| crystal | symmetry | method | result |
|---|---|---|---|
| monoclinic K2Th2O5 | #12 | DFT (PBEsol) | calculated direct gap E_g^dir 3.49 eV |
| monoclinic BiAsO3 | #14 | hybrid DFT (HSE06) | magnetization M 0.00 μB per atom |